First-principles data

Q: What does RPBE ΔSCF on r²SCAN+rVV10 geometries give for a surface Ru atom (bonded to O and 9 Ru, and to N of the adsorbate; 0.9 Å below the adsorbate-free surface's top heavy atom; one of 2 alike) beside intact adsorbed Ti(NMe2)4 on (2×2)-O/Ru(0001) (0.25 ML, hcp hollow) (adsorbed at an areal density of 0.99/nm²) (remark: its lab check passed, but had no case like this)?
A: The Ru 3d5/2 binding energy (referenced to the Fermi level, calibrated to one measured line) is 280.16 eV and the ΔBE(Ru 3d5/2) vs. the substrate peak is 0.16 eV.